Li2Ni2TiO5 (C2/m) was studied in DFT (r2SCAN), where its calculated band gap equals 2.17 eV.
SrZnF4 (I41/a) was studied in DFT (r2SCAN), where its density equals 4.41 g/cm3 and its energy relative to the most stable decomposition products equals 18 meV/atom.